Simulation summary

Ti3MnPt12 in Im-3m
functional: r2SCAN
bulk modulus B: 250 GPa

In7AlSb8 in Amm2, no. 38
functional: PET-OMat-S (machine-learned potential)
elastic Debye temperature θ_D: 185.7 K

TiMoTaC3 in C2/m
functional: WC
mean density of states in a window of roughly ±0.4 eV centred on E_F: 0.397 states/eV per atom

MgIn2ZnSn2 in Ibam
functional: PBEsol
remark: without LO-TO splitting
highest-frequency Γ mode without LO–TO splitting: 232 cm-1

WIrNi2 in I4/mmm, no. 139
functional: PBEsol+DMFT
largest local d moment surviving at long times in the paramagnet: 0.076 μ_B
largest instantaneous d-electron local moment: 1.046 μ_B
mass enhancement m*/m: 1.190

LiScHfCoCu2Al3 in Pm, no. 6
functional: PET-OMat-S (machine-learned potential)
mean atomic volume: 15.5 Å³ per atom

Zr2TiS6 in P-31m, no. 162
functional: r²SCAN+rVV10
average electron effective mass: 0.70 m₀

PtAgCuAl in Pmmm, +0.8% biaxial strain in the (001) plane
functional: r2SCAN
mean density of states in a window of roughly ±0.2 eV centred on E_F: 0.342 states/eV per atom
average band velocity magnitude at E_F: 7.740 10⁵ m/s
energy relative to the unstrained structure: 1.261 meV atom⁻¹
mean in-plane stress σ_∥ (positive = tensile): 1.809 GPa

MgIrRuFeC in Pmmm, no. 47
functional: r2SCAN
remark: not the ground state
magnetic moment: 0.64 Bohr magnetons per atom

TiCr2Pd9 in P4/mmm, no. 123
functional: r2SCAN
ρ: 10.41 g/cm³
mean nearest-neighbour distance: 2.730 Å
lattice parameter a: 3.888 Å
unit-cell parameter c: 11.72 Å
⟨d⟩ from the Pd site to its 12 NNs: 2.753 Å

ScAsS4 in I-4
functional: PBEsol
remark: doubtful
one-third of the trace of the high-frequency dielectric tensor: 7.923
long-wavelength index of refraction (isotropic average): 2.815

Ag2HgSiSe2Te2 in Pm, no. 6, under uniaxial strain of -3.6% in the [001] direction
functional: HSE06
theoretical minimum direct band gap: 0.572 eV